Computed values

When Hf(0001) on top of YF3(111) is calculated with r²SCAN+rVV10 with HSE06 band edges, the electron injection barrier is 2.87 eV.

We ran r²SCAN+rVV10 on the ZrB2(0001) (P6/mmm)/CeO2(111) (Fm-3m) interface and found that its closest atomic contact across the interface is 2.02 Å and its interface dipole Δ is 0.21 eV.

When the ZrNi3(10-11) (P6_3/mmc)/GdNbO4(110) (C2/c) interface is calculated with r²SCAN+rVV10, the closest atomic contact across the interface is 1.93 Å and the interface dipole Δ is 2.19 eV.

When HfPd3/β-Ga2O3(100) is calculated with r²SCAN with HSE06 band edges (remark: this method failed its lab check), the electron injection barrier is 0.50 eV and the hole injection barrier is 3.68 eV.

When a MgSi3 gate electrode on a-HfO2 is calculated with DFT-r2SCAN (remark: a learned potential made the glass; this method failed a lab check: effective work function on HfO₂), the eWF is 3.365 eV.

When Si0.15625Ge0.84375/Si0.03125Ge0.96875 on Si0.15625Ge0.84375(001) is calculated with HSE06+SOC, the conduction band offset ΔEc (positive if lower in the first layer) is -0.032 eV, the valence band offset ΔEv (positive if lower in the second layer) is -0.128 eV, the calculated band gap Eg of the first layer is 0.903 eV and the calculated band gap Eg of the second layer is 0.743 eV.

When Mo3S4/Si(111) is calculated with DFT-r2SCAN, the interfacial energy is 0.79 J/m^2.

When monolayer WS2 on Zr(10-10) is calculated with r²SCAN+rVV10 with HSE06 band edges (remark: this method failed a lab check: a barrier's change between two contacts, against spectra), the electron injection barrier is 0.691 eV and the hole injection barrier is 1.375 eV.